DFT results

tetragonal Ti2Sb (I4/mmm)
functional: DFT-LDA
remark: doubtful: it includes the strain energy of another functional's geometry
formation energy: -0.53 eV per atom